Simulation summary

At the r2SCAN meta-GGA level, ilmenite-type O3TiZn (space group #148) (-1.2% biaxial strain in the (0001) plane) shows a lowest zone-center optical phonon frequency (negative if imaginary) of 142.4 1/cm, an ε∞ (isotropic average) of 5.297, a static refractive index n(0) averaged over directions of 2.302 and a ne − no of -0.203.

According to r2SCAN meta-GGA, B4AlSb3As2 (space group Imm2) (+2.25% uniaxial strain along [001]) has a lowest zone-center optical phonon frequency (negative if imaginary) of 61.39 1/cm.